Calculated properties

| Crystal | System | Method | Remark | Quadrupole coupling C_Q of ¹⁷O [MHz] |
|---|---|---|---|---|
| a-InGaZnO4 model prepared by cooling at 270 K/ps | O atom (bonded to 2 Ga and 1 Zn; 3.02 Å from the defect) at an O vacancy holding one H (charge +1; as H on metal; the missing O was bonded to 2 In and 2 Ga; nearest metals Ga at 1.8 Å, In at 2.1 Å, Ga at 2.3 Å, In at 2.5 Å and In at 3.6 Å) | HSE06 on r²SCAN geometries | such values missed their lab check; a learned potential made the glass | 5.14 |